DFT results

CdInPS (space group #160), S-on-P antisite (S_P)
functional: r2SCAN+rVV10 with HSE06 band edges
E(+1/0) - E_VBM: 1.56 eV
donor ionization energy (+1/0): 0.01 eV